First-principles data

| Formula | Space group | Case | Theory | Remark | Result |
|---|---|---|---|---|---|
| NiCdSb3 | I4mm | - | GGA-PBEsol | - | computed electronic band gap 0.00 eV |
| ordered Na<sub>0.5</sub>Li<sub>0.5</sub>AlS<sub>2</sub> | C222<sub>1</sub>, #20 | - | GGA-PBEsol | - | compression modulus 35 GPa |
| InZnScO<sub>4</sub> | R3m, #160 | -2.4% strain along the [11-20] axis, no transverse cell relaxation | SevenNet-l3i5+D3(BJ) (machine-learned potential) | - | strain-induced change in total energy 5.427 meV atom⁻¹; tension-positive uniaxial stress -5.742 GPa |
| CoMn<sub>2</sub>AuO<sub>4</sub> | Pmmm, #47 | - | DFT-LDA | doubtful | E<sub>f</sub> -0.88 eV per atom |
| ordered ZnS<sub>0.5</sub>Te<sub>0.5</sub> | P3m1, #156 | biaxial ε<sub>∥</sub> = -2.25%, (11-20) plane | Stillinger-Weber (force field) | without LO-TO splitting | highest-frequency Γ mode without LO–TO splitting 430 cm⁻¹ |
| PtS-type platinum(II) oxide | - | cell parameters taken from PdO | AM05 | - | softest optical mode frequency at q = 0 (negative if unstable) 135.7 cm⁻¹ |
| CrLiOS | P3m1, #156 | - | PET-OMat-S (machine-learned potential) | not the ground state | average volume per atom 12.7 Å³ per atom |
| HfPb4Ge5 | I-4 | - | PET-OMat-S (machine-learned potential) | without LO-TO splitting | highest-frequency Γ mode without LO–TO splitting 205 cm⁻¹ |